Calculations on TaAs (I4_1md, #109) with LAK (remark: doubtful: it includes the strain energy of another functional's geometry) yield an E_form of -0.5 eV per atom.